Simulation summary

GGA-PBEsol run on Ti4In2CO (P-3m1), -1% biaxial strain in the (0001) plane finished: DOS within ~0.2 eV of EF = 0.525 states/eV per atom, strain energy Es = 2.530 meV per atom, average in-plane stress (σxx + σyy)/2 (tensile > 0) = -2.684 GPa
PBE+D3(BJ) run on Mg2Zn3SeTe4 (R3m, rhombohedral) finished: computed Eg^dir = 0.618 eV
GGA-PBE run on Li2H2SbCl (Pm), at 7.5 GPa finished: mean atomic volume = 13.0 Å3/atom
SCAN run on GeSi9 (Cm, monoclinic) finished: computed Eg = 0.80 eV